RuCoAl2 [Fm-3m], Zn substituting for Ru, 1 in 8 by GGA-PBE → lattice parameter a 5.878 Å, ⟨d⟩ from the doped site to its 8 NNs 2.612 Å, ΔV/V (per-atom volumes) 0.441 %